Calculated properties

Formula; System; Method; Remark; Shortest Cl–Co bond length to the surface [Å]; Longest Cl–Co(surf) bond length [Å]; Height above the topmost non-hydrogen atom of the adsorbate-free surface [Å]
adsorbate-free Co (0001) facet; "Cl atom (bonded to 3 Co of the surface; one of 2 alike) of the adsorbed product of the step MoCl4* → MoCl3* + Cl* (earlier: MoCl5 dissociates at its bond to Cl), at a coverage of 1.19/nm²"; r2SCAN+rVV10; the product may have lower forms; 2.33; 2.35; 1.9